Computed values

| crystal | symmetry | case | theory | result |
|---|---|---|---|---|
| BaCaPt2Ga2 | P-3m1 | Hf substituting for Ca, 1 in 4 | r²SCAN+rVV10 | near-Fermi-level density of states (DOS, window half-width ≈ 0.4 eV) 0.579 states/eV per atom |
| titanium aluminium carbide 312 MAX phase | - | point defect Au(Al), substituted fraction x = 1/8 | HSE12s | near-Fermi-level density of states (DOS, window half-width ≈ 0.4 eV) 0.262 states/eV per atom |
| orthorhombic Pd3S | Cmcm | - | optPBE-vdW | near-Fermi-level density of states (DOS, window half-width ≈ 0.4 eV) 0.562 states/eV per atom |
| tetragonal Ca2InPd4Sb3 | P-4m2 | neutral point defect In(Sb) (4-fold site), periodic cell with 30 atoms | BEEF-vdW | near-Fermi-level density of states (DOS, window half-width ≈ 0.4 eV) 0.493 states/eV per atom |
| tetragonal Al4FeSc2Si2 | I4/mmm | neutral point defect Ar(i), periodic cell with 36 atoms | HSE06 | near-Fermi-level density of states (DOS, window half-width ≈ 0.4 eV) 0.294 states/eV per atom |
| orthorhombic Ge3Nb3Sc2 | Amm2 | point defect Sb(Ge) (site 2 of 4), substituted fraction x = 1/12 | rev-vdW-DF2 | near-Fermi-level density of states (DOS, window half-width ≈ 0.4 eV) 0.554 states/eV per atom |
| LaScAl4 | C2/m | neutral Sc-on-La antisite, 36-atom cell | r²SCAN | near-Fermi-level density of states (DOS, window half-width ≈ 0.4 eV) 0.542 states/eV per atom |
| NpIrSn | P-62m | Si substituting for Sn, 1 in 9 | GGA-PBEsol | near-Fermi-level density of states (DOS, window half-width ≈ 0.4 eV) 2.083 states/eV per atom; spin polarization near EF 82.06 %; total spin moment ms of the cell 30.14 Bohr magnetons; maximum local spin moment 3.282 Bohr magnetons |
| tetragonal As3PPd4Sr2 | P-4m2 | - | GGA-PBEsol | near-Fermi-level density of states (DOS, window half-width ≈ 0.4 eV) 0.493 states/eV per atom |
| tetragonal AlCu4Ge3Y2 | P-4m2 | point defect In(Al), substituted fraction x = 1/4 | r²SCAN | near-Fermi-level density of states (DOS, window half-width ≈ 0.4 eV) 0.307 states/eV per atom |
| monoclinic CSi5Sn2 | Pm | - | GGA-PBEsol | near-Fermi-level density of states (DOS, window half-width ≈ 0.4 eV) 0.275 states/eV per atom |
| orthorhombic MoV | Pmmn | - | r²SCAN-L | near-Fermi-level density of states (DOS, window half-width ≈ 0.4 eV) 0.878 states/eV per atom |